Formula & System & Method & Remark & Result \\
\hline
missing O atom with Se added, near the boundary of amorphous SiO$_2$ on amorphous InGaZnO$_4$ & distance from interface 1 into the amorphous InGaZnO$_4$: 1.3 Å & HSE06 & one site in one model; a metastable level; the glass itself may hold the carrier; includes a wider rearrangement of the stack; this method missed its lab check & ε(+2/+1) − E$_{VBM}$, a-InGaZnO$_4$ 2.50 eV \\
missing gallium atom with 3 added H near the interface of amorphous Al$_2$O$_3$ on amorphous InGaZnO$_4$ & distance from interface 1 into the amorphous InGaZnO$_4$: 2.2 Å & HISS & one site in one model; includes a wider rearrangement of the stack; an unsure charge correction; the same calculation in HSE06 missed its lab check & ε(+4/+3) − E$_{VBM}$, a-InGaZnO$_4$ 1.10 eV \\
Ga-site Mg with added H close to the a-HfO$_2$/a-InGaZnO$_4$ interface & distance from interface 1 into the amorphous InGaZnO$_4$: 3.1 Å & r2SCAN & one site in one model; the glass itself may hold the carrier; involves a charge at which the stack's own anions bond to each other; its depth differs with its charge; the same calculation in HSE06 missed its lab check & ε(+2/0) − E$_{VBM}$, a-InGaZnO$_4$ 0.51 eV \\